Calculated properties

optB88-vdW//rev-vdW-DF2 gives the reaction Hf(NH2)CpCl2* → HfCpCl2* + NH2* on Hf/N-terminated HfN(100) (remark: this method puts whole depositions too far uphill) a ΔE of reaction with adsorbates at infinite separation of 0.66 eV.
r²SCAN gives sodium chloride (Fm-3m) (under [110] uniaxial tensile stress) a stiffness of the softest long-wavelength acoustic mode at a tensile strain of 18.1% of 3.3 GPa and a stiffness of the softest long-wavelength acoustic mode at a tensile strain of 20% of 2.4 GPa.
optB86b-vdW on r²SCAN geometries gives a substitutional Ca atom (Ca_Ta) in tantalum (Im-3m) (remark: not checked against measurements; may not be converged with the cell's size) a solution energy of Ca relative to bulk Ca of 3.00 eV.
ωB97M-V//ωB97X-D3(BJ) predicts that the gas-phase dissociation LaCl2(NEt2)⁺ → LaCl2 + NEt2⁺ (rearranged) (remark: not checked against measurements) has a dissociation energy at 0 K of 1.51 eV.
r²SCAN gives Mn on Al's site in RuAl (Pm-3m) (CsCl type structure, 108-site supercell) (remark: the lone Mn would take another site where the host is poor in Ru) a Bader charge on Mn of 0.71 e, a shortest Mn-Ru interatomic distance of 2.58 Å, a distance of the manganese atom from its nominal lattice position of 0.00 Å, a number of nearest neighbors of the Mn atom of 8, a V_rel of -0.2 Å3 and a mean diagonal elastic dipole component (P_11 + P_22 + P_33)/3 of -0.3 eV.
HSE gives a Li–Mn defect pair (Li_i–Mn_Ga) in hexagonal gallium nitride (charge +1, spin 2, about C1 symmetry, nucleus: Li with 3 N at 1.93 to 1.97 Å, 5 Ga at 2.33 to 2.44 Å and 1 Mn at 2.35 Å, part of the defect, 2.35 Å from the atom with the most spin) a ⁷Li principal hyperfine coupling constant of smallest magnitude of -0.90 MHz, an intermediate-magnitude principal component of the ⁷Li HFC tensor of -1.14 MHz and a largest-magnitude principal value of the ⁷Li hyperfine tensor of 6.06 MHz.
RPBE ΔSCF on r²SCAN+rVV10 geometries gives a C atom (bonded to 2 H, C and Si) of intact adsorbed Si(nPr)(OMe)3 on Ru(0001) surface with a 1/4 ML p(2×2) oxygen adlayer in hcp hollow sites (at a coverage of 0.57/nm²) (remark: not checked against measurements) a core-level C 1s binding-energy shift (relative to C bonded to 2 H, C and Si in gaseous Si(nPr)(OMe)3, after adding the adsorbate-free surface's work function) of -0.20 eV.
r²SCAN-D4//ωB97X-D3(BJ) predicts that the gas-phase protolysis SnCl2F2 + HF → SnClF3 + HCl (remark: the same calculation in ωB97M-V missed its lab check on activation energies; the saddle lies below the separated products) has a ΔH‡ (298 K, singlet path, vs. separated reactants) of 28.6 kJ/mol.
RPBE on r²SCAN geometries predicts that Sb_i in amorphous Hf41Si11N48 (geometry-optimized from the largest cavities, site average) (remark: not checked against measurements; a learned potential made the glass) has a solution energy referenced to bulk Sb of 1.11 eV.
harmonic transition-state theory on rev-vdW-DF2 gives the reaction AlH3(N(CH3)3)* → AlH3* + N(CH3)3* on Al/Cu-terminated θ-CuAl2(101) (remark: this method missed its lab check on barriers; a bond is so stretched that an adsorbate may be little more than its pieces; the barrier may be far too high, as the path may not begin at the reactant's lowest pose; it probably has a faster way to split) a decadic logarithm of the forward rate coefficient in s⁻¹ at 200 °C of 7.0, a decadic logarithm of the forward rate coefficient in s⁻¹ at 300 °C of 8.2 and a decadic logarithm of the forward rate coefficient in s⁻¹ at 400 °C of 9.0.
ωB97X-D3(BJ) predicts that the gas-phase formation of SiH2(NH2)2 and HCl from SiH2ClNH2 and NH3 by protonolysis has a d(Si–N) of the new bond in the first product of 1.71 Å, a MBO(Si–N) for the new bond in the first product of 1.17, a q_Hirshfeld(Si) in product 1 of 0.39 e, a new H–Cl bond length in the second product of 1.28 Å and a MBO(H–Cl) for the new bond in the second product of 0.99.
LAK on r²SCAN geometries gives an In atom (bonded to 5 O at 2.01 to 2.20 Å) in amorphous In-Ga-Zn oxide (In:Ga:Zn = 3:1:1) (defect-free, quenched sample 5) (remark: such values missed their lab check, which had only other elements; a learned potential made the glass) a ¹¹⁵In NQCC (C_Q) of -199 MHz.
rev-vdW-DF2 on r²SCAN+rVV10 geometries predicts that one H2O molecule in GeO2 with an amorphous structure (remark: not checked against measurements; a learned potential made the glass) has a ΔE_sol (free gas → lowest-energy site, negative if exothermic, median over 5 cells) of -0.81 eV.
RPBE predicts that a substitutional Ta atom (Ta_Fe) in bcc iron has a local magnetic moment on the solute atom of -0.6 μB and a change in total magnetic moment due to the defect of -3.3 μB.
ωB97M-V//ωB97X-D3(BJ) gives the separation of the isolated, weakly bound cluster anion InF3(CO)⁻ into InF2(CO) and F⁻ (remark: not checked against measurements) a dissociation energy at 0 K of 3.40 eV.
optB88-vdW on rev-vdW-DF2 geometries predicts that an ordered monolayer of the silanetriol C7H10O3Si (O-H* + R-Si(OH)3 → O-Si(OH)2R* + H2O, R = benzyl) on β-Si3N4(0001) with 6.0 OH and 6.0 NH per nm² (remark: this kind of calculation missed its lab check; the silanes aren't cross-linked) has a grafting density σ with the lower energy per molecule (tested at 2 and 4) of 2.00 molecules/nm².
r²SCAN gives N on O's site with added F near the interface of amorphous Al2O3 on amorphous InGaZnO4 (6.5 Å into the amorphous InGaZnO4 from interface 1) (remark: one site in one model; one charge is only metastable; the glass itself may hold the carrier; includes a wider rearrangement of the stack; the same calculation in HSE06 missed its lab check) a thermodynamic transition level ε(+2/+1) relative to the valence band maximum of amorphous InGaZnO4 of 1.57 eV.
r²SCAN+rVV10//rev-vdW-DF2 predicts that the reaction Si3H8* → SiH3SiH2SiH2* + H* on Ru/Si-terminated CsCl-type RuSi(110) precovered with 14.4 Si per nm² (surface cell area 0.97 nm²) (remark: the same calculation in rev-vdW-DF2 missed its lab check on clean surfaces' barriers; the clean surface was searched harder than the layer; it binds differently on the clean surface) has a ΔE_a,app (covered − clean), with gas-phase reference states of 3.72 eV.
harmonic transition-state theory on optB88-vdW//rev-vdW-DF2 predicts that the dehydrogenation of NH3* to NH2* by adsorbed N,N'-dimethylacetamidinate to form the adsorbed amidine on Co(0001) (HMe-amd: N,N'-dimethylacetamidine, Me-amd: N,N'-dimethylacetamidinate) (remark: the same calculation in rev-vdW-DF2 missed its lab check on barriers) has a log10(k_f/s⁻¹) at 200 °C, per site at unit coverages of 2.8, a log10(k_f/s⁻¹) at 300 °C, per site at unit coverages of 4.3, a log10(k_f/s⁻¹) at 400 °C, per site at unit coverages of 5.3 and a log10(k_rev/s⁻¹) at 300 °C, per site at unit coverages of 9.3.
LDA predicts that wurtzite GaN with 12.5% Li and 12.5% P on the cation sublattice (zero stress, single Ga36Li6P6N48 SQS, homogeneous polarization switching via the nonpolar h-BN-like phase) (remark: not checked against measurements) has a polarization reversal barrier of 341.7 meV per formula unit and an E_reversed − E_initial (dopants fixed in place) of 46.9 meV per formula unit.
r²SCAN+rVV10 on rescaled PBEsol geometries predicts that an open-type step running in the [11-2] direction on the (111) facet with titanium termination of titanium nitride (Fm-3m) (unreconstructed single-layer step, (7 11 9) vicinal, 13.4 Å terraces, second-lowest-energy PBEsol edge termination at midway chemical potentials, least-coordinated atom Ti with 2 neighbours, stoichiometric) (remark: run without spin, though a magnetic state lies lower; such dipoles came out smaller than the few measured ones) has an electric dipole moment of one repeat length of step (positive for work function change ΔΦ < 0) of 1.150 D.
LAK on r²SCAN geometries gives a Ga atom (bonded to 4 O; 2.86 Å from the defect) at an O vacancy (charge 0; the missing O was bonded to 3 In and 1 Ga; nearest metals In at 1.9 Å, In at 2.1 Å, In at 2.3 Å, Ga at 2.9 Å and Zn at 3.3 Å) in amorphous InGaZnO_x (In/Ga/Zn molar ratio 3/1/2) (remark: such values missed their lab check; a learned potential made the glass) a nuclear quadrupole coupling constant C_Q of ⁷¹Ga of 27.9 MHz.
harmonic transition-state theory on optB88-vdW//rev-vdW-DF2 predicts that the elementary step *Ir(hfac)(CO)2 → *Ir(CO)2 + *hfac over Ir(100) (hfac: hexafluoroacetylacetonate) (remark: the same calculation in rev-vdW-DF2 missed its lab check on barriers; the barrier may be too low, as DFT didn't follow the whole path; it probably has a faster way to split) has a decadic logarithm of the forward rate coefficient in s⁻¹ at 200 °C of 3.3, a decadic logarithm of the forward rate coefficient in s⁻¹ at 300 °C of 5.0, a decadic logarithm of the forward rate coefficient in s⁻¹ at 400 °C of 6.3, a log10(k_rev/s⁻¹) at 300 °C, per site at unit coverages of -1.2 and a reactive sticking coefficient at 300 °C (log10) of 0.0.
PBEsol at r²SCAN's lattice predicts that a Ti–Si defect pair (Ti_Hf–Si_Hf) in ferroelectric orthorhombic hafnium oxide (defect charge -1, C1 point symmetry) has a mean Si–O distance over 3 neighbors of the defect Si atom in a 96-site cell with one k-point of 1.792 Å.
r²SCAN gives a vanadium substitutional on Si neighboring a Cl substitutional on C in 4H-silicon carbide (on the quasi-cubic site of C and the quasi-cubic site of Si, net spin 2 μB at charge +2 and 3 μB at charge +1) (remark: the spin is unsure) a mass-weighted lattice relaxation ΔQ between the +2 and +1 charge states of 1.46 amu^½ Å and a max. atomic displacement, +2/+1 of 0.25 Å.
rev-vdW-DF2//r²SCAN+rVV10 gives Cl2 adsorbed on the clean In0.5Ga0.5As(110) surface (undissociated, 0.69 molecules/nm²) (remark: the same calculation in r2SCAN+rVV10 missed its lab check; the alloy is an ordered stand-in; at best metastable, as a reacted form is lower in r2SCAN+rVV10) an energy of adsorption, negative when adsorption is favorable of -0.78 eV.
r²SCAN+rVV10//rev-vdW-DF2 predicts that loss of one H atom from adsorbed CH3N(CH3)CH2CHNCH2 to the surface, forming CH3N(CH3)CH2CHNCH* and H*, on Al-terminated NiAl(100) (remark: not checked against measurements) has a ΔE of reaction with adsorbates at infinite separation of -0.09 eV.
r²SCAN+rVV10 predicts that the reaction CuCl2(TMEDA)* + 2 H* (on O) → Cu vacancy holding 2 H + CuCl2(TMEDA)(g) (TMEDA = tetramethylethylenediamine) at a top Cu atom (originally bonded to 3 O) on bare CuO(111) (1.39 nm² cell) (remark: not checked against measurements; a state may be metastable; another spin state is close in energy; r2SCAN+rVV10 distorts this crystal's cell) has a ΔE_des of the etch product of 2.83 eV.
PBEsol on r²SCAN geometries predicts that the recoil ejection of S from the surface of GaAs(100)-(2×2), ending in As-S pairs (kick along the outward normal to the S atom, which has 2 S-Ga and 1 S-As bonds to the surface and lies 0.35 Å below the highest atom, 1.28 nm² cell at 0 K) (remark: not checked against measurements) has an energy to remove a neutral S atom to infinity without relaxation of 6.23 eV.
HSE06 on r²SCAN geometries gives an O atom (bonded to 1 In and 2 Zn; to 2 In and 2 Zn without the defect; 3.38 Å from the defect) at interstitial H (charge -1; as a hydroxyl; nearest metals Zn at 2.3 Å, In at 2.4 Å, Zn at 2.5 Å, Zn at 2.6 Å and In at 3.1 Å) in amorphous In-Zn-O with In:Zn = 1:2 (remark: such values missed their lab check; a learned potential made the glass; it may ionize in a larger cell; metals trap two of the electrons, and in HSE06 such forms are almost never as stable as charge +1; includes a lasting rearrangement of the glass) an electric quadrupole coupling constant C_Q of the O-17 nucleus of 5.33 MHz.
DD-r²SCAN predicts that a Ta substitutional on Ga (Ta_Ga) in zinc-blende gallium phosphide (F-43m) (N↑ − N↓ equivalent to 2 μB at q = 0 and 1 μB at q = -1) (remark: the spin is unsure; such barriers missed their lab check, and real ones can be far lower) has an activation barrier for capture of an electron at charge 0, Marcus model of 0.01 eV.
PBEsol ΔSCF on r²SCAN+rVV10 geometries predicts that a surface Zr atom (bonded to 6 O, and to F of the adsorbate; 1.1 Å below the adsorbate-free surface's top heavy atom) beside intact adsorbed XeF2 on pristine monoclinic ZrO2(-111) (at a coverage of 0.75/nm²) (remark: its lab check passed, but had no case like this; its calibration, in a metal, may not carry over; at best metastable, as a reacted form is lower; less sure for a transition metal in a compound) has a Zr 3d5/2 core ionization energy (relative to the vacuum level of the surface with no adsorbate, calibrated using one experimental peak) of 186.71 eV.